Mo2 Nb1 W1 (space group Ama2); HSE06; formation energy from the elements: 0.1 eV atom⁻¹
TiNbCN (space group P-3m1); PBEsol; bulk resistivity at room temperature: 51 uOhm cm
As1 F3 O4 Sn3 (space group R3); r2SCAN+rVV10; V/N: 17 Å^3/atom
zinc metaborate (space group C2/c); r2SCAN; directionally averaged hole effective mass (harmonic mean): 1.590 m_e
Ag2 Ge1 Se4 Si1 (space group Fmm2); r2SCAN; calculated Eg (direct): 0.850 eV
C1 N1 Ti8 (space group Fm-3m); PBEsol; bulk modulus B: 164 GPa
MgTaAu2 (space group P4/mmm); r2SCAN; bulk resistivity at room temperature: 16 uOhm cm
Hf1 Pt1 S3 Se3 Sn1 (space group P1); vdW-DF; directionally averaged hole effective mass (harmonic mean): 0.488 m_e
B1 Ca1 Ni3 (space group P4mm); HSE06; V/N: 12 Å^3/atom
Ga1 K1 S4 Sn1 (space group I-4); TM; me*: 0.42 m_e
La3 Sb2 Se1 (space group P-3m1); PBEsol; lowest zone-centre optic mode frequency (negative when imaginary): 73.76 cm^-1; ab-plane electron-phonon resistivity at 300 K: 31.24 uOhm cm; phonon-limited resistivity along the c axis at 300 K: 41.00 uOhm cm; e-ph coupling constant: 0.236; average distance an electron travels between collisions at 300 K: 8.847 nm
Al4 As2 P1 Sb1 (space group I-4); GFN1-xTB (tight binding); isotropic shear modulus μ (Hill approximation): 27.60 GPa; isotropic Young's modulus in the Voigt–Reuss–Hill (VRH) scheme: 73.18 GPa; C11: 94.58 GPa; C12: 58.74 GPa; C13: 58.13 GPa; C33: 91.57 GPa
Ni1 Ta3 (space group P4/mmm); r2SCAN+rVV10; V/N: 16 Å^3/atom
As2 O1 S1 Se1 (space group P1), (010) plane strained biaxially by -2.4%; r2SCAN+D3(BJ); E_strained − E_unstrained: 3.126 meV/atom; average in-plane stress (σxx + σyy)/2 (tensile > 0): -1.040 GPa
ZrMoS4 (space group Cm); LDA; V/N: 18 Å^3/atom
Al3 Ga1 N2 P2 (space group P3m1); r2SCAN+SOC; V/N: 15 Å^3/atom
Br1 I1 Pb1 (space group R-3m), (0001) plane strained biaxially by +1%; rVV10; E_strained − E_unstrained: 0.607 meV/atom; average in-plane stress (σxx + σyy)/2 (tensile > 0): 0.246 GPa
strontium disilicide (space group P6_3/mmc); r2SCAN+SOC; density of states within about 0.4 eV of the Fermi energy: 0.264 states/eV per atom
Hf1 Rh9 V2 (space group P-3m1), (0001) plane strained biaxially by +1.6%; PBEsol; lowest zone-centre optic mode frequency (negative when imaginary): 81.39 cm^-1
Cr1 Na2 Te4 Ti1 (space group P2/m); r2SCAN; V/N: 27 Å^3/atom
Co1 In2 (space group P4/mmm); WC (remark: doubtful: it includes the strain energy of another functional's geometry); formation energy from the elements: 0.0 eV atom⁻¹
Ba2 C1 Cl2 N2 (space group C2/m); PET-OMAD-S (machine-learned potential); formation energy from the elements: -1.6 eV atom⁻¹
Co2 Cu1 Ti3 (space group P4/mmm), (001) plane strained biaxially by -1.5%; PBEsol (remark: without LO-TO splitting); highest-frequency Γ mode without LO–TO splitting: 275 cm^-1
Ag2 As2 Ba1 Ca1 (space group P-3m1); optB88-vdW; bulk modulus B: 51 GPa
aluminum orthoniobate (space group I-4m2); PBEsol; calculated Eg (direct): 1.881 eV
Ni1 P4 Pd3 Ru4 (space group P-43m); r2SCAN; V/N: 14 Å^3/atom
P2 Ti1 W1 (space group P-3m1); r2SCAN; bulk resistivity at room temperature: 40 uOhm cm
Mg1 Pt5 (space group P4/mmm); TPSS; density of states within about 0.2 eV of the Fermi energy: 1.208 states/eV per atom
In5 N4 Sb1 (space group R3m); MACE-MPA-0 (machine-learned potential); lowest zone-centre optic mode frequency (negative when imaginary): 25.22 cm^-1
Al1 Mo1 Ni2 (space group P6_3/mmc); HSE06; calculated bandgap: 0.0 eV
Ca2PdAgP2 (space group P-6m2); PBEsol; formation energy from the elements: -0.9 eV atom⁻¹
Ag1 Cu3 In1 (space group Cm), 20 GPa; r2SCAN; lowest zone-centre optic mode frequency (negative when imaginary): 128.7 cm^-1